First-principles data

Crystal & Space group & Case & Method & Result \\
\hline
Rb$_{4}$Au$_{7}$Sn$_{2}$ & R-3m & potassium replacing rubidium (17-fold site), 1 in every 8 substituted & PBE & lattice parameter a 6.945 Å; length of lattice vector c 29.54 Å; mean distance between the dopant and its 17 nearest neighbours 3.919 Å; ΔV/V (per-atom volumes) -0.344 % \\
LiScTe$_{2}$ & R3m & - & PBEsol & lattice parameter a 4.582 Å; length of lattice vector c 21.37 Å; volumetric mass density 3.937 g/cm^3; avg. NN distance r$_{NN}$ 2.705 Å; separation of the closest pair of atoms 2.639 Å \\
InAlN2 & P3m1 & Si substituting for N (next to 3 Al and 1 In), 1 in 18 & PBEsol & lattice parameter a 3.360 Å; length of lattice vector c 5.505 Å; mean distance between the dopant and its 4 nearest neighbours 2.387 Å; ΔV/V (per-atom volumes) 4.298 % \\
SnGe & F-43m & - & PBE & lattice parameter a 6.216 Å; volumetric mass density 5.291 g/cm^3; avg. NN distance r$_{NN}$ 2.692 Å; average bond length from Sn to its 4 closest atoms 2.692 Å \\